formula  case  theory  remark  ¹⁷O quadrupolar coupling constant C_Q [MHz]  asymmetry ηQ of the quadrupole coupling tensor
amorphous InGaZnO4  O atom (bonded to 3 In and 1 Ga at 1.91 to 2.34 Å), defect-free, quenched sample 8  DFT (r2SCAN)  such values missed their lab check; a learned potential made the glass  3.43  0.10